DFT results

* K5Ag3O4 [Fmm2]: r²SCAN net magnetization 0.00 Bohr magnetons per atom
* orthorhombic Na2S2O6 [Fdd2]: r²SCAN net magnetization 0.00 Bohr magnetons per atom
* tetragonal BaPd2Zn2 [I4/mmm]: r²SCAN net magnetization 0.00 Bohr magnetons per atom
* antifluorite Rb2O [Fm-3m]: GGA-PBE net magnetization 0.00 Bohr magnetons per atom
* cubic ordered Na1.75Li0.25O [P-43m]: r²SCAN net magnetization 0.00 Bohr magnetons per atom
* monoclinic ordered PBr0.5Cl3.5 [P21]: r²SCAN+rVV10 net magnetization 0.00 Bohr magnetons per atom
* orthorhombic RbV2F6 [Imma]: r²SCAN+U net magnetization 0.56 Bohr magnetons per atom
* cubic Na3Ir4Ge4 [I-43m]: r²SCAN net magnetization 0.00 Bohr magnetons per atom